Simulation summary

We ran DFT-r2SCAN on the (102) surface plane of La2Si2As2P3H (space group P21) and found that its surface energy σ is 0.6 J m⁻².
We ran r2SCANh on ZnMoN2 (space group P63/mmc) and found that its optical dielectric constant is 12.50, its minimum optical phonon frequency at q = 0 is 55 cm^-1 and its maximum zone-center phonon frequency with LO-TO splitting is 756 cm^-1.
When the (100) surface plane of radium telluride (RaTe) (space group Fm-3m) is calculated with r2SCAN+rVV10, the ionization potential (IP) is 4.4 eV.
When NiCr2GeO6 (space group R3) is calculated with r2SCAN+U, the K_0 is 229 GPa.
When Ca2CuNiN2 (space group P42/mnm) is calculated with DFT-r2SCAN, the K_0 is 108 GPa.
When Zn3Ni13O16 (space group P4/mmm) is calculated with r2SCAN+U, the E_form is -1.3 eV/atom.
When Er2HfS5 (space group C2/m) (temperature: 300) is calculated with DFT-PBEsol, the phonon contribution to the thermal conductivity along c at room temperature (Peierls–Boltzmann equation, GGA-PBEsol) is 5.47 W/m-K.
We ran DFT-HSE06 on CaLaNb2O3N3 (space group Pm) and found that its theoretical direct gap E_g^dir is 2.75 eV and its density ρ is 5.79 g cm⁻³.
When PbWSiN4 (space group P63) is calculated with DFT-r2SCAN, the volume is 16 A^3/atom.
We ran Boltzmann equation in r2SCAN+U on Li2NiGe3O8 (space group P4332) and found that its relative contribution of phonon coherences to the lattice thermal conductivity at room temperature (BTE, r2SCAN+U) is 4.83 % and its mean phonon Γ/ω (r2SCAN+U, 300 K) is 1.1 %.
When LaPr4Ga (space group P-3m1) is calculated with DFT-r2SCAN, the density ρ is 6.14 g cm⁻³, the energy above the lowest-energy combination of other phases is 118 meV/atom and the density of states at the Fermi level is 0.96 per eV per atom.
We ran DFT-r2SCAN on Ti2BS (space group P63/mmc) and found that its magnetization M is 0.0 μ_B/atom.
We ran r2SCAN+U on WBO3 (space group C2/c) and found that its largest site-resolved magnetic moment is 1.27 Bohr magnetons, its saturation magnetic polarisation J_s is 0.00 T and its energy gain of the FM state over the most stable alternative spin configuration is -317 meV per magnetic atom.
When In2AlAsSe3 (space group P2221) is calculated with r2SCAN+rVV10, the E_form is -0.7 eV/atom.
We ran DFT-r2SCAN on RuAl3 (space group I4/mmm) and found that its G is 81 GPa and its E is 209 GPa.
When NaCaAg2 (space group Fm-3m) is calculated with DFT-r2SCAN, the volume is 24 A^3/atom.